Calculated properties

Crystal & System & Theory & Remark & log10(reaction probability per collision from the gas) at 300 °C, site blocking by the layer ignored \\
\hline
(CH3)2NNH2* → N(CH3)2* + NH2* on PF3/Mo(110) (PF3 precoverage = 3.6 nm⁻²) & 1.12 nm² cell & harmonic transition-state theory on rev-vdW-DF2 & this method missed its lab check on clean surfaces' barriers; any barrier to entering the layer is left out; may be too fast, as any rise to the separated fragments isn't counted & 0.0 \\